{"compound": "monoclinic V2NbTa4", "space_group": "P21/m, No. 11", "method": "r2SCAN", "remark": "doubtful: it includes the strain energy of another functional's geometry", "formation energy [eV atom⁻¹]": 0.04}
{"compound": "tetragonal PbSnGa2Mg8", "space_group": "I4/mmm, No. 139", "method": "r²SCAN+D3(BJ)", "formation energy [eV atom⁻¹]": -0.15}
{"compound": "rhombohedral Zn3HgSe2Te2", "space_group": "R3m, No. 160", "method": "r²SCAN+rVV10", "formation energy [eV atom⁻¹]": -0.50}
{"compound": "monoclinic Ca5As4P4", "space_group": "C2/m, No. 12", "method": "LDA", "remark": "doubtful: it includes the strain energy of another functional's geometry", "formation energy [eV atom⁻¹]": -0.91}